Calculated properties

rhombohedral Al2In3Sb5 [R3m] by DFT-HSE06 → cell volume per atom 32.7 Å³ per atom
Zr2TiSn [P4/mmm], Ta substituting for Zr, 1 in 16 by DFT-HSE06 → DOS near EF (about ±0.4 eV) 0.887 states/eV per atom
Au2Ag [I4/mmm], (001) surface, 18.4 Å film by BEEF-vdW → surface energy σ 0.77 J/m^2
orthorhombic CoFe7B4 [Amm2], Cu on the Fe site (site 2 of 5), 1 in every 21 substituted by DFT-HSE06 → DOS near EF (about ±0.4 eV) 0.283 states/eV per atom, spin polarization ratio near the Fermi energy -14.25 %, total spin moment per cell 59.12 μ_B, largest local spin magnetic moment μ_spin 3.106 μ_B
monoclinic WB [C2/c], Ir on the W site, 1 in every 14 substituted by DFT-r2SCAN → cell parameter a 3.162 Å, lattice parameter b 8.473 Å, c-axis length 3.090 Å, average nearest-neighbor distance at the 7-coordinate dopant site 2.349 Å, change in cell volume per atom 0.041 %
Ga2Al5P4As3 [R3m], Si substituting for P (site 3 of 4), 1 in 16 by DFT-r2SCAN (remark: doubtful: the moment doesn't fit the electron count, so bands are partly filled on this k-mesh) → total spin moment per cell 0.556 μ_B, largest local spin magnetic moment μ_spin 0.122 μ_B
Mg2Zn4Se3Te3 [Cm], Sb substituting for Te (next to 4 Zn), 1 in 9 by DFT-HSE06 → calculated largest spacing between adjacent energy levels near the Fermi level 1.605 eV, calculated ε(lowest unoccupied) − ε(highest occupied) 0.000 eV
monoclinic AuAg2RbSe2 [C2/m] by DFT-PBEsol → static relative permittivity 8.9